Calculated properties

Crystal & Space group & System & Functional & Remark & Isotropic ¹¹⁹Sn hyperfine coupling a [MHz] & Axial ¹¹⁹Sn hyperfine coupling b (A∥ = a + 2b) [MHz] \\
\hline
rutile SnO2 & P42/mnm & Fe on Sn's site, charge -1, spin 5/2, about D2h symmetry, nucleus: Sn with 6 O at 2.03 to 2.08 Å, 3.69 Å from the atom with the most spin, mean of 8 alike & r²SCAN on HSE06 geometries & the isotropic part lacks core polarization & -18.2 & -1.21 \\